| Formula | Space group | System | Functional | Remark | γ_surf [J m-2] |
|---|---|---|---|---|---|
| Mg1 O6 Sr2 Te1(101) surface | #87 | - | r²SCAN | may be polar | 2.10 |
| Ge1 Hf3(310) surface | #86 | - | r²SCAN | - | 2.03 |
| Se8S | C2 | (130) surface, another cut | r²SCAN+rVV10 | - | 0.22 |
| Ca2MgTe3 | P2/m | (11-3) surface | r²SCAN+rVV10 | - | 0.48 |
| C1 Ca4 Nd2 O1 Pb2(001) surface | #123 | - | r²SCAN | - | 0.93 |
| WAlB | Cmcm | (170) surface | r²SCAN | - | 2.17 |
| Mg2Cd8Sb3As17 | C2 | (22-5) surface | r²SCAN+rVV10 | may be polar | 0.66 |
| F1 Na4(0001) surface | #166 | - | r²SCAN | - | 0.33 |
| Al4 Cd1 O8 Zn1(210) surface | #216 | - | r²SCAN | may be polar | 1.77 |
| Al4 Cu1 Sb3 Te2(001) surface | #119 | - | r²SCAN | - | 0.30 |
| B4 Mg1 Ti1(021) surface | #47 | - | r²SCAN | - | 2.32 |
| Hf1 Os1 Pd1 Sb2 Zr1(001) surface | #25 | - | r²SCAN | may be polar | 1.55 |
| Mn2Co4AlSn | R-3m | (10-11) surface | r²SCAN | - | 1.98 |
| ZnGa2GeN4 | Pmc21 | (110) surface | r²SCAN | - | 2.01 |
| BeAlRhSe4 | Imma | (001) surface | r²SCAN | may be polar | 0.68 |
| BaIn2As2 | P63/mmc | (21-30) surface | r²SCAN+rVV10 | - | 0.78 |
| Pd1 Sn1 Ti1(10-13) surface | #186 | - | r²SCAN | may be polar | 1.72 |
| Ba2YBiO6 | C2/m | (112) surface | r²SCAN | - | 1.15 |
| Br6 Cs1 Ta1(3-1-21) surface | #148 | - | r²SCAN+rVV10 | - | 0.22 |
| Cu1 Lu1 Te3 Zn1(10-17) surface | #160 | - | r²SCAN+rVV10 | - | 0.52 |
| MgZnO2 | Pna21 | (110) surface | r²SCAN | - | 1.32 |
| Cu9 La2 Mn3 P7(12-31) surface | #174 | - | r²SCAN | - | 1.02 |
| Ba2AuP | Fm-3m | (111) surface | r²SCAN+rVV10 | may be polar | 0.75 |
| Ca1 O4 Zn3(010) surface | #31 | - | r²SCAN | - | 0.92 |